Computed values

Crystal	Case	Functional	Remark	Bader charge of Si (ground state) [e]	Bader charge of Si (with the core hole, counting its charge) [e]	Adsorbate's gain of Bader electrons with the core hole (which overstates the charge transfer)
bare W(110) surface	Si atom (bonded to 4 O, and to W of the surface) of intact adsorbed Si(OEt)4, surface coverage 0.88 nm⁻²	r²SCAN on r²SCAN+rVV10 geometries	partly dissociated, with a bond stretched by over 18%; at best metastable, as a reacted form is lower	2.20	2.00	0.90